Calculated properties

| formula | symmetry | system | theory | remark | surface energy [J/m²] |
|---|---|---|---|---|---|
| potassium tantalate (KTaO3) | R-3 | (11-20) face, 5.4 Å film | rev-vdW-DF2 | doubtful: it includes the strain energy of another functional's geometry | 0.61 |
| (110)-oriented AgAl3Cu surface | I4mm | 4.0 Å film | HSE | doubtful: it includes the strain energy of another functional's geometry | 1.12 |
| RuFeAl2 | Fm-3m | (110) surface, 6.2 Å film | GGA-PBEsol | - | 2.36 |
| NbV5 | P-3m1 | (10-10) surface, 3.7 Å film | SOGGA | doubtful: it includes the strain energy of another functional's geometry | 3.00 |